DFT results

1. Ga3N2As (#156): r²SCAN DOS within ~0.4 eV of E_F 0.080 states/eV per atom
2. ZrSSe (#10), nanosheet, 4-layer-thick film: PET-OMat-S+D3(BJ) (machine-learned potential) cleavage energy 0.5 J m⁻²